At the HSE06-D3//r²SCAN+rVV10 level, HfCp(NMe2)3 adsorbed on α-cristobalite SiO2(101) with 4.9 single silanols per nm² (non-dissociative adsorption, θ = 0.61 nm⁻²) (remark: the same calculation in r2SCAN+rVV10 missed its lab check) shows an energy of adsorption, negative when adsorption is favorable of -1.18 eV.
At the HSE06-D3//r²SCAN+rVV10 level, adsorbed Si2Cl6 on a bare α-Al2O3 (0001) surface (non-dissociative adsorption, θ = 0.73 nm⁻²) (remark: not checked against measurements; at best metastable, as a reacted form is lower in r2SCAN+rVV10) shows an energy of adsorption, negative when adsorption is favorable of -1.29 eV.